Simulation summary

SevenNet-0 (machine-learned potential) run on Ba2 Ge1 Mg3 (space group R-3m) finished: G_VRH = 12.82 GPa, aggregate Young's modulus Y (VRH) = 33.19 GPa, elastic stiffness coefficient c11 = 46.70 GPa, elastic stiffness coefficient c12 = 20.85 GPa, elastic stiffness coefficient c13 = 17.83 GPa, elastic stiffness coefficient c33 = 38.10 GPa
PET-OMAD-S (machine-learned potential) run on Ag2 As3 Cu1 Sr3 (space group R32), -3% isotropic strain within the (10-10) plane finished: min. optical phonon freq. at Γ (imag. as negative) = 60.16 cm-1
PET-MAD-S 1.6 (machine-learned potential) run on Ba1 Cd2 P2 (space group I4/mmm) finished: mean atomic volume = 24.8 Å³ per atom
r²SCAN+rVV10 run on NiAg2Cu3 (space group P2/m) finished: mean atomic volume = 13.0 Å³ per atom
GLLB-SC run on Be1 Se6 Zn5 (space group P3m1) finished: computed smallest direct gap = 2.644 eV
DFT (r2SCAN) run on Bi2 S6 Sr1 (space group P-31m), under uniaxial strain of -1% in the [1-100] direction finished: strain-induced change in total energy = 0.286 meV/atom, longitudinal stress in uniaxial tension (+) or compression (−) = -0.335 GPa
PET-OMAD-S (machine-learned potential) run on Mg2 Se3 Sn2 Te1 (space group Cm) finished: mean atomic volume = 24.6 Å³ per atom
DFT (r2SCAN) run on Au2 Cu1 Pt3 (space group P-3m1), under uniaxial strain of -1% in the [1-100] direction finished: mean atomic volume = 15.4 Å³ per atom
DFT (PBEsol) run on Al1 As2 In5 N4 (space group P3m1) finished: bulk modulus B = 96 GPa
DFT (r2SCAN) run on Nb2 Pd1 (space group Fmmm) finished: maximum first-shell bond length around niobium = 3.130 angstrom
hybrid DFT (HSE06) run on Ge4 Si1 Sn1 (space group Imm2) finished: mean atomic volume = 24.3 Å³ per atom
PBEsol0+SOC run on Cd2 Hg2 Se1 Te3 (space group R3m) finished: mean atomic volume = 32.2 Å³ per atom